Calculated properties

Within r2SCAN, silicon-carbon glass (76 at.% Si and 24 at.% C, 2.428 g/cm3) (remark: a learned potential made the glass) is found to have a DC dielectric constant of 19.740.
Within r2SCAN, amorphous Hf63Si31Sr6 oxynitride with 33% N (remark: a learned potential made the glass) is found to have a DC dielectric constant of 15.271.
Si-Al-O-N glass (cation ratio Si:Al = 87:13, N/(N+O) = 0.76) was studied in r2SCAN (remark: a learned potential made the glass), where its DC dielectric constant equals 8.037.
amorphous Zr77Si23 oxide was studied in r2SCAN (remark: a learned potential made the glass), where its DC dielectric constant equals 17.885.
B–C glass (55 at.% B and 45 at.% C, 2.778 g/cm3) was studied in r2SCAN (remark: a learned potential made the glass), where its DC dielectric constant equals 13.689.
Within r2SCAN, Sn₀.₆₅Ga₀.₂₇Zn₀.₀₈Ox glass (remark: a learned potential made the glass) is found to have a DC dielectric constant of 13.172.
In₀.₅₁Sn₀.₃₃Hf₀.₁₆Ox glass was studied in r2SCAN (remark: a learned potential made the glass), where its DC dielectric constant equals 15.582.
Within r2SCAN, amorphous In19Sn11Se70 (remark: a learned potential made the glass) is found to have a DC dielectric constant of 16.577.